Computed values

With r2SCAN+rVV10, we obtain for Al replacing As (Al_As) in tetragonal Pt₅ZnAs (P4/mmm) (1 of 4 replaced) a substitutional energy of -0.82 eV.
With rev-vdW-DF2, we obtain for N replacing S (N_S) (site 2 of 3) in trigonal SnPtS₃Te (P3m1) (1 of 12 replaced) a substitutional energy of 3.32 eV.